Computed values

## tetradymite-type Bi<sub>2</sub>Te<sub>2</sub>Se
HSE06 results
calculated least direct gap: 0.71 eV
lab value: band gap = 0.3 eV (n-type)